According to r²SCAN, CoIr2Pd2 [P-3m1] has a density of 15.64 g/cm³, an energy above competing phases of 28 meV/atom, a cohesive energy of 5.42 eV/atom and a states at Fermi level of 0.86 per eV per atom.

According to r²SCAN, Fe2LiO3 [No. 4] has a density of 4.20 g/cm³, an energy above competing phases of 62 meV/atom and a cohesive energy of 4.94 eV/atom.

At the r²SCAN level, CuB5S4 [No. 82] shows a density of 3.49 g/cm³ and a cohesive energy of 4.85 eV/atom.

At the r2SCAN+rVV10 level, MnGeTe2 [No. 129] shows a density of 5.61 g/cm³, an energy above competing phases of 45 meV/atom and a cohesive energy of 3.41 eV/atom.

According to r2SCAN+rVV10, PbICl [No. 62] has a density of 6.79 g/cm³, an energy above competing phases of -6 meV/atom and a cohesive energy of 3.06 eV/atom.

At the r2SCAN+rVV10 level, PbSiSe3 [No. 14] shows a density of 5.62 g/cm³, an energy above competing phases of 22 meV/atom and a cohesive energy of 3.76 eV/atom.

At the r²SCAN level, Ru2SrO6 [No. 31] shows a density of 5.74 g/cm³, an energy above competing phases of 144 meV/atom and a cohesive energy of 5.01 eV/atom.

According to r2SCAN+rVV10, ScNa3Br6 [No. 225] has a density of 3.15 g/cm³, an energy above competing phases of 167 meV/atom and a cohesive energy of 3.35 eV/atom.

According to r²SCAN, Sc2TcO5 [C2/m] has a density of 4.85 g/cm³, an energy above competing phases of 10 meV/atom and a cohesive energy of 6.59 eV/atom.

At the GGA-PBE level, LaK3F6 [No. 14] shows a density of 2.94 g/cm³, an energy above competing phases of 18 meV/atom and a cohesive energy of 4.68 eV/atom.

At the r²SCAN level, Ni3FeNdB [No. 65] shows a density of 8.24 g/cm³, an energy above competing phases of 86 meV/atom and a states at Fermi level of 0.70 per eV per atom.

According to r2SCAN+U, MnLi5O6 [No. 147] has a density of 2.94 g/cm³ and an energy above competing phases of 214 meV/atom.

At the r²SCAN level, Sc2Ta2Os2Pt [I4/mmm] shows a density of 14.52 g/cm³, an energy above competing phases of 14 meV/atom, a cohesive energy of 7.29 eV/atom and a states at Fermi level of 0.31 per eV per atom.

At the r²SCAN level, beta-AgVO3 [C2/m] shows a density of 5.14 g/cm³, an energy above competing phases of 30 meV/atom and a cohesive energy of 5.04 eV/atom. In the lab, AgVO3 (orthorhombic) shows a density of 5200 kg/m³.

According to r²SCAN, Mn2OCl2 [Fdd2] has a density of 3.64 g/cm³ and a cohesive energy of 4.05 eV/atom.

At the r2SCAN+rVV10 level, TcRb2NCl5 [No. 62] shows a density of 3.30 g/cm³, an energy above competing phases of 127 meV/atom and a cohesive energy of 3.64 eV/atom.

At the GGA-PBE level, Tb2O2Te [No. 139] shows a density of 8.06 g/cm³ and an energy above competing phases of -114 meV/atom.

According to r2SCAN+U, CrFeCl2F4 [No. 102] has a density of 3.61 g/cm³.

At the HSE level, AgLu8Li7O16 [No. 8] shows a density of 7.83 g/cm³ and an energy above competing phases of 31 meV/atom.

At the r2SCAN+rVV10 level, Nb2AgTe4 [No. 6] shows a density of 7.37 g/cm³, an energy above competing phases of 21 meV/atom, a cohesive energy of 4.27 eV/atom and a states at Fermi level of 0.43 per eV per atom.

At the r²SCAN level, Ti3CrKO8 [No. 8] shows a density of 4.02 g/cm³, an energy above competing phases of 12 meV/atom and a cohesive energy of 6.20 eV/atom.

According to r²SCAN, Sr3Tb2Si3O12 [Pnma] has a density of 5.21 g/cm³ and an energy above competing phases of -19 meV/atom.

According to r²SCAN, Fe3Mn2Li3O8 [No. 7] has a density of 3.88 g/cm³, an energy above competing phases of 12 meV/atom and a cohesive energy of 4.92 eV/atom.

According to GGA-PBE, CaBrCl [P21/c] has a density of 2.91 g/cm³, an energy above competing phases of 33 meV/atom and a cohesive energy of 3.80 eV/atom.